{"compound": "tetragonal Ni4AgCuSnSb", "space_group": "I-4m2", "method": "DFT (LDA)", "remark": "doubtful: the cell and its end members may not have kept one structure", "alloy formation enthalpy from the P4/mmm parent compounds Ni4AgCuSn2 and Ni4AgCuSb2 [meV atom⁻¹]": -6.632}